Calculated properties

Crystal	Space group	Case	Method	Result	expt.
zincblende InP	-	uniaxially strained by -2% along [110]	GGA-PBE	theoretical band gap 0.39 eV	unstrained InP (sphalerite, F-43m): band gap = 1.35 eV (at Γ)
CO$_2$	Ima2	-1% equibiaxial strain in (010)	MACE-MPA-0 (machine-learned potential)	energy relative to the unstrained cell 1.799 meV/atom; mean in-plane stress, positive in tension -3.036 GPa	-
Nb$_3$N$_2$	R-3m	+3% biaxial strain parallel to (0001), zero out-of-plane strain	PET-MAD-S 1.6 (machine-learned potential)	energy relative to the unstrained cell 31.25 meV/atom; mean in-plane stress, positive in tension 12.62 GPa	-
In$_2$Ga$_3$Al$_3$N$_8$	Pm	-1.5% equibiaxial strain in (001)	HSE06@PBE	theoretical smallest direct gap 2.207 eV	-
Ni$_2$ZnGe	Fm-3m	-	GGA-PBEsol	bulk modulus 175 GPa	-
LiLaVAs$_2$	Pmmm	-	GGA-PBEsol	lowest optical phonon at the zone centre (negative if imaginary) 122.0 cm⁻¹	-
Ti2Nb2CN3	I4/mmm	+3.6% shear strain between [110] and [001]	DFT-LDA	theoretical band gap 0.00 eV	-
Pb$_2$ZrTiO$_6$	P4mm	-	GGA-PBEsol	lattice constant a 5.634 Å; lattice constant c 4.263 Å; density 7.968 g/cm³; mean distance to the nearest neighbour 2.038 Å	-
Hf$_2$RuN$_3$	I4/mmm	-	PET-OMat-S (machine-learned potential)	formation energy -1.14 eV per atom	-
CoCuAl$_2$	P4/mmm	-	PET-OMat-S (machine-learned potential)	shear modulus (Hill average) 66.39 GPa; Young's modulus (Hill average) 172.0 GPa; elastic constant C11 193.8 GPa; elastic constant C12 115.6 GPa; elastic constant C13 121.0 GPa; elastic constant C33 163.4 GPa	-
Ge$_3$TiO$_8$	C2/m	-	r²SCAN	hole mass (harmonic mean over directions) 1.448 m_e	-
PbTiTe$_3$	R3m	-	DFT-LDA	theoretical band gap 0.00 eV	-
SnGe$_3$Si$_2$N$_8$	Pm	+1.5% biaxial strain parallel to (001), zero out-of-plane strain	HSE06@PBE	theoretical band gap 3.69 eV	-
NbWS$_4$	-	sheet	GGA-PBEsol	density of states within about 0.2 eV of the Fermi level 0.450 states/eV per atom	-
PTaC$_2$	R3m	-	r²SCAN+rVV10+SOC	theoretical band gap 0.00 eV	-
In$_4$AsN$_3$	P-43m	-	CHGNet 0.3.0 (machine-learned potential)	volume 19.0 Å³ per atom	-